Formula; Symmetry; System; Theory; Remark; Result
diamond cubic Si; Fd3̄m; Alᵢ, net spin 1 μB at charge +2 and 0 μB at charge +1; DD-r2SCAN + one-dimensional multiphonon theory with HSE06 coupling; "other routes probably dominate; such values missed their lab check badly, and real capture can be far faster"; direct nonradiative multiphonon hole capture cross section at T = 300 K, initial charge state +1 6.3e-24 cm²
4H-SiC; P6₃mc; Niᵢ, net spin 1 μB at charge +1 and 0 μB at charge 0; HSE06 + one-dimensional multiphonon theory; "the carrier changes its orbital on the way; from an extrapolated curve; near or past the s-wave limit, so it only shows fast capture; such values missed their lab check badly, and real capture can be far faster"; "direct nonradiative multiphonon hole capture cross section at T = 300 K, initial charge state 0 6e-15 cm²; direct nonradiative multiphonon hole capture cross section at T = 150 K, initial charge state 0 6.9e-15 cm²; direct nonradiative multiphonon hole capture cross section at T = 450 K, initial charge state 0 6e-15 cm²; direct multiphonon hole capture coefficient at 300 K for the defect in charge state 0 5.5e-08 cm³/s; local Arrhenius activation energy of the cross-section for capturing a hole at charge 0, near 300 K 0.00 eV"
monoclinic HfO₂; P2₁/c; (Hᵢ–Sr_Hf) defect complex, net spin 0 μB at charge +1 and 1 μB at charge 0; HSE06 + one-dimensional multiphonon theory; "one charge is never the lowest (negative U); the host also self-traps holes; from an extrapolated curve; other routes probably dominate; such values missed their lab check badly, and real capture can be far faster"; "direct nonradiative multiphonon hole capture cross section at T = 300 K, initial charge state 0 4.6e-24 cm²; direct nonradiative multiphonon hole capture cross section at T = 450 K, initial charge state 0 2.5e-22 cm²; direct multiphonon hole capture coefficient at 300 K for the defect in charge state 0 3e-17 cm³/s; local Arrhenius activation energy of the cross-section for capturing a hole at charge 0, near 300 K 0.30 eV"
w-AlN; -; Cᵢ, net spin 1 μB at charge -1 and 0 μB at charge -2, in a metastable form at charge -1; r2SCAN + one-dimensional multiphonon theory with HSE06 coupling; such values missed their lab check badly, and real capture can be far faster; direct non-radiative multiphonon capture cross-section for electrons at 300 K, defect initially in charge state -1 1.4e-21 cm²
quartz (SiO₂); P3₂21; Cd_Si, net spin 1 μB at charge -1 and 0 μB at charge -2; HISS + one-dimensional multiphonon theory with HSE06 coupling; "the carrier changes its orbital on the way; from an extrapolated curve; other routes probably dominate; such values missed their lab check badly, and real capture can be far faster"; direct nonradiative multiphonon hole capture cross section at T = 300 K, initial charge state -2 1.1e-22 cm²
β-Si₃N₄; P6₃/m; Re_Si, net spin 2 μB at charge +1 and 1 μB at charge 0; HISS + one-dimensional multiphonon theory with HSE06 coupling; "other routes probably dominate; such values missed their lab check badly, and real capture can be far faster"; direct nonradiative multiphonon hole capture cross section at T = 300 K, initial charge state 0 6.1e-24 cm²
monoclinic Ga₂O₃; -; Te_O, on the O site with 3 Ga neighbours at a mean 1.91 Å, net spin 1 μB at charge +1 and 0 μB at charge 0; DD-r2SCAN + one-dimensional multiphonon theory with HSE06 coupling; "one charge is never the lowest (negative U); other routes probably dominate; depends on where the coupling is taken; such values missed their lab check badly, and real capture can be far faster"; direct non-radiative multiphonon capture cross-section for electrons at 300 K, defect initially in charge state +1 2.1e-21 cm²
InGaZnO4; P2/m; Rh on Ga's site, with its cations ordered, net spin 2 μB at charge 0 and 1 μB at charge -1; DD-r2SCAN + one-dimensional multiphonon theory with HSE06 coupling; "other routes probably dominate; such values missed their lab check badly, and real capture can be far faster"; direct non-radiative multiphonon capture cross-section for electrons at 300 K, defect initially in charge state 0 5.6e-18 cm²
hexagonal GaN; -; Ru_Ga, net spin 1 μB at charge +2 and 0 μB at charge +1; DD-r2SCAN + one-dimensional multiphonon theory with HSE06 coupling; "other routes probably dominate; such values missed their lab check badly, and real capture can be far faster"; direct nonradiative multiphonon hole capture cross section at T = 300 K, initial charge state +1 4.7e-20 cm²
zinc-blende SiGe; F-43m; interstitial Zn, an ordered alloy, net spin 0 μB at charge +2 and 1 μB at charge +1; HSE06 + one-dimensional multiphonon theory; "other routes probably dominate; such values missed their lab check badly, and real capture can be far faster"; "direct nonradiative multiphonon hole capture cross section at T = 300 K, initial charge state +1 1.3e-20 cm²; direct nonradiative multiphonon hole capture cross section at T = 150 K, initial charge state +1 1.9e-21 cm²; direct nonradiative multiphonon hole capture cross section at T = 450 K, initial charge state +1 4.7e-20 cm²; direct multiphonon hole capture coefficient at 300 K for the defect in charge state +1 2.3e-13 cm³/s; local Arrhenius activation energy of the cross-section for capturing a hole at charge +1, near 300 K 0.08 eV"
zinc blende InP; -; v_P, net spin 1 μB at charge +2 and 0 μB at charge +1; HSE06 + one-dimensional multiphonon theory; "one charge is never the lowest (negative U); one vibration describes it poorly; other routes probably dominate; such values missed their lab check badly, and real capture can be far faster"; "direct non-radiative multiphonon capture cross-section for electrons at 300 K, defect initially in charge state +2 2.6e-18 cm²; direct non-radiative multiphonon capture cross-section for electrons at 150 K, defect initially in charge state +2 2e-20 cm²; direct non-radiative multiphonon capture cross-section for electrons at 450 K, defect initially in charge state +2 3.7e-17 cm²; electron capture coefficient Cn at 300 K by direct multiphonon capture, initial charge state +2 1.1e-10 cm³/s; apparent activation energy for thermally activated electron capture, from σn(T) near 300 K, capture at charge +2 0.18 eV"
α-Al2O3; R-3c; Se on O's site, net spin 1 μB at charge +3 and 0 μB at charge +2, in a metastable form at charge +3; DD-r2SCAN + one-dimensional multiphonon theory with HSE06 coupling; "one charge is never the lowest (negative U); the repulsion is overstated; such values missed their lab check badly, and real capture can be far faster"; direct nonradiative multiphonon hole capture cross section at T = 300 K, initial charge state +2 7.7e-21 cm²
C; Fd3̄m; Fe_C, net spin 0 μB at charge 0 and 1 μB at charge -1; DD-r2SCAN + one-dimensional multiphonon theory with HSE06 coupling; "from an extrapolated curve; other routes probably dominate; such values missed their lab check badly, and real capture can be far faster"; direct non-radiative multiphonon capture cross-section for electrons at 300 K, defect initially in charge state 0 1.1e-24 cm²
HfZrO4; Pc; Pt on Hf's site, net spin 1 μB at charge -3 and 0 μB at charge -4; r2SCAN + one-dimensional multiphonon theory with HSE06 coupling; "it has rearranged away from the named sites; one charge is never the lowest (negative U); one vibration describes it poorly; the repulsion is overstated; such values missed their lab check badly, and real capture can be far faster"; direct non-radiative multiphonon capture cross-section for electrons at 300 K, defect initially in charge state -3 7.6e-21 cm²
zinc blende GaP; F4̄3m; O_P, net spin 0 μB at charge +1 and 1 μB at charge 0; DD-r2SCAN + one-dimensional multiphonon theory with HSE06 coupling; "this level is far from its measurements; other routes probably dominate; such values missed their lab check badly, and real capture can be far faster"; direct nonradiative multiphonon hole capture cross section at T = 300 K, initial charge state 0 4.2e-22 cm²